- GeSSe in P3m1, -0.5% uniaxial strain along [1-100]: PBE+D3 (remark: without LO-TO splitting) top optical phonon 349 cm-1
- Al5P2As3 in R3m: GFN1-xTB (tight binding) (remark: without LO-TO splitting) top optical phonon 428 cm-1
- GeSiC2 in R3m: SevenNet-0 (machine-learned potential) (remark: without LO-TO splitting) top optical phonon 743 cm-1
- SrCaSn2O6 in P4/mmm: rigid-ion Morse (force field) (remark: without LO-TO splitting) top optical phonon 836 cm-1